Computed values

- AbA–BcB–CaC–BcB–CbC-stacked 5-layer WSe₂ slab, stacking sequence read from the bottom up, capital letters denote anions: rev-vdW-DF2 (remark: not checked against measurements; sensitive to the choice of valence shells) interlayer binding energy per interface 22.64 meV/Å^2
- α-cristobalite SiO₂(101) with a single-silanol density of 4.9 nm⁻², band of the Hf-O stretch of OH bonded to Hf (mixed with the antisymmetric Hf-O stretch of O bonded to two Hf; one mode per cell) at the reacting site after the step Hf-O-H* + HfCl4 → Hf-O-HfCl3* + HCl (earlier: HfCl4 binds at O-H and loses Cl as HCl, then H2O replaces the grafted group's Cl with OH, releasing HCl (three times)), simulation cell of 1.6 nm²: GGA-PBEsol (remark: not checked against measurements; the product may have lower forms; less sure, as it couples to atoms that were held; rough, from few k-points) IR intensity per cell summed over both in-plane directions 480 km/mol
- reaction Cu(hfac)(vtms)* → Cu(vtms)* + hfac* on Al/Cu-terminated η2-CuAl(001) (axes b < c < a), hfac: hexafluoroacetylacetonate, vtms: vinyltrimethylsilane, SiC5H12: optB88-vdW//rev-vdW-DF2 (remark: this method puts whole depositions too far uphill) reaction energy with each species adsorbed separately -0.34 eV
- N on C's site with added H near the interface of nitrided SiO2 on the polar faces of 4H-SiC, 1.4 Å into the 4H-SiC from interface 1, the Si face, (0001), of 4H-SiC against nitrided SiO2: HISS (remark: one site in one model; shallow levels aren't counted; its depth differs with its charge) thermodynamically stable charge state with E_F at the 4H-SiC valence band maximum 2 e, equilibrium defect charge with E_F aligned to the bottom of the conduction band of 4H-SiC -1 e
- bond-breaking step CH₃CH₂OH* → CH₂CH₂OH* + hydrogen adatom on ruthenium (0001) with a preadsorbed PF₃ density of 2.9 nm⁻², A = 1.02 nm²: harmonic transition-state theory on r2SCAN+rVV10//rev-vdW-DF2 (remark: the same calculation in rev-vdW-DF2 missed its lab check on clean surfaces' barriers) lg(k_fwd/s⁻¹) at 200 °C 7.5, lg(k_fwd/s⁻¹) at 300 °C 8.4, lg(k_fwd/s⁻¹) at 400 °C 8.9, log10 of the reverse rate constant in s⁻¹ at 300 °C, per site at unit coverages 5.8
- cleavage of Si₂Cl₆* into SiCl₂SiCl₃* + Cl* on a CoSi₂(111) slab terminated by Si and pre-covered by 5.4 CH₂CHCH₂ per nm², A = 1.12 nm²: r2SCAN+rVV10//rev-vdW-DF2 (remark: the same calculation in rev-vdW-DF2 missed its lab check on clean surfaces' barriers; the barrier may be too high, as the path starts above the reactants' lowest state; the surface itself rearranges; the layer rearranges into a higher form than its reference, and a lower one may exist; the barrier may be too low, as DFT didn't follow the whole path) transition-state energy referenced to the vapour-phase reactant 0.99 eV
- amorphous indium gallium zinc oxide with an atomic ratio of In:Ga:Zn = 2:1:2, O atom (bonded to 2 In, 1 Ga and 1 Zn; 3.90 Å from the defect) at an O vacancy holding two H (charge +2; as one H on metal and a hydroxyl; the missing O was bonded to 2 In and 1 Zn; nearest metals In at 1.8 Å, Zn at 2.5 Å, Zn at 2.7 Å, In at 2.8 Å and Zn at 3.2 Å): LAK on r2SCAN geometries (remark: such values missed their lab check; a learned potential made the glass; the structure isn't a minimum in HSE06; includes a lasting rearrangement of the glass) ¹⁷O quadrupole coupling constant (C_Q) -1.37 MHz
- Mg3 cluster on Co(0001), prior to any reaction with the substrate: r2SCAN+rVV10 (remark: this method missed its lab check; the program warned about an electronic state) energy of the non-flat (heaped or upright) geometry referenced to the flat-lying geometry 3.59 eV
- Ir(111) surface carrying 11.8 adsorbed oxygen atoms per nm², with no termination before adsorption, removal of one surface atom as Ir(g), cell area 0.76 nm²: r2SCAN+rVV10 (remark: not checked against measurements; a rebuilt layer, which a real surface needn't reach; an upper bound) energy required for removal at the least strongly held site found, any ligands being taken from the surface 7.96 eV
- monoclinic HfO₂ [P2₁/c], Sn_Hf–Liᵢ complex, charge -1, atom: Li with 4 O at 1.83 to 1.98 Å, 4 Hf at 2.49 to 2.84 Å and 1 Sn at 2.65 Å, part of the defect: HSE06 ΔSCF on r2SCAN geometries (remark: such values missed their lab check, which had only other elements) Li 1s XPS chemical shift vs. Li on the Hf site (q = -3) 0.37 eV
- Ge, Bi_Ge–Fᵢ complex, at the experimental lattice parameters, charge state 0: r2SCAN meta-GGA (remark: such values missed their lab check; one k-point can split like atoms by about 0.3 eV) Ge 2p ΔBE (initial state, defective minus perfect crystal, 3-atom average at 6.2 Å from the defect center) -0.17 eV
- gas-phase proton-transfer reaction Al(C₂H₅)(OH)₂ + H₂O → Al(OH)₃ + C₂H₆: ωB97M-V//ωB97X-D3(BJ) ΔH_rxn at 298 K -138.8 kJ/mol, molar Gibbs energy change on reaction at 100 °C and a pressure of 1 bar -134.1 kJ/mol, molar Gibbs energy change on reaction at 200 °C and a pressure of 1 bar -133.2 kJ/mol, molar Gibbs energy change on reaction at 300 °C and a pressure of 1 bar -132.2 kJ/mol, molar Gibbs energy change on reaction at 400 °C and a pressure of 1 bar -131.3 kJ/mol
- unsupported 6-cation-layer Hf₀.₅Zr₀.₅O₂ (1̄11) slab cleaved from the monoclinic P21/c phase, alternating Hf/Zr cation planes, unpassivated, 2 Ga_Hf + 1 V_O per 44 Å² surface cell, dopants in the subsurface (second) cation layer: r2SCAN+rVV10 (remark: not checked against measurements; includes a move of the O vacancy to the surface) incorporation energy per Ga dopant from β-Ga₂O₃, with monoclinic HfO₂ as by-product 0.998 eV per Ga, doping-induced change in the vacuum level difference (dopant-side surface minus opposite surface) -0.05 eV
- thermal MoSi₂ ALD on Si-terminated hexagonal MoSi₂(101̄1) using a MoO₂Br₂/SiH₃N(CH₃)₂ pulse sequence, doses: 10 Pa for 2 s then 100 Pa for 10 s, with 5 s purges: a mean-field microkinetic model on r2SCAN+rVV10//rev-vdW-DF2 (worse than guessing on published processes) (remark: this model missed its lab check; some by-products' volatility is assumed; saturation is unsure, as dense layers rebuild the surface; no growth of MoSi2, with solid SiO2 favoured; that may be false, as this functional puts deposition too far uphill) net Mo gain per ALD cycle at a substrate temperature of 100 °C 0.00 atoms/nm², net Si gain per ALD cycle at a substrate temperature of 100 °C 0.00 atoms/nm², net Mo gain per ALD cycle at a substrate temperature of 200 °C 0.00 atoms/nm², net Si gain per ALD cycle at a substrate temperature of 200 °C 0.00 atoms/nm², net Mo gain per ALD cycle at a substrate temperature of 300 °C 0.00 atoms/nm², net Si gain per ALD cycle at a substrate temperature of 300 °C 0.00 atoms/nm²
- bare (010)-oriented β-Ga₂O₃ surface, N atom (bonded to 2 C and Si, and to Ga of the surface) of intact adsorbed SiMe3(NMe2), coverage 0.73 × 10¹⁴ cm⁻²: r2SCAN on r2SCAN+rVV10 geometries (remark: the surface is metastable, as it has a lower form) N Bader charge (ground state) -1.45 e, Bader charge of N with the core hole (hole charge included) -1.29 e, Bader electron gain ΔN of the adsorbate in response to core ionization (overestimates the transferred charge) 0.22
- amorphous In-Ga-Zn oxide (In:Ga:Zn = 3:2:1), O atom (bonded to 2 In and 2 Ga at 1.87 to 2.43 Å), defect-free, quenched sample 3: r2SCAN with semicore states (remark: such values missed their lab check; a learned potential made the glass) ¹⁷O quadrupole coupling constant (C_Q) 2.66 MHz